First-principles data

underdense amorphous InGaZnO4 of density 5.24 g/cm³, O atom (bonded to 2 In, 1 Ga and 1 Zn; 2.90 Å from the defect) at an O vacancy holding two H (charge +2; as one H on metal and a hydroxyl; the missing O was bonded to 2 In and 2 Zn; nearest metals In at 2.0 Å, In at 2.2 Å, Zn at 2.2 Å, Zn at 2.3 Å and Ga at 3.4 Å)
functional: r²SCAN
remark: such values missed their lab check; a learned potential made the glass
C_Q(¹⁷O): 1.78 MHz
quadrupolar asymmetry parameter η_Q: 0.62